DFT results

Calculations on the Σ11 (110) twist grain boundary in bcc Ta with DFT (r2SCAN) yield a minimum Ta-Ta internuclear distance of 2.71 angstrom.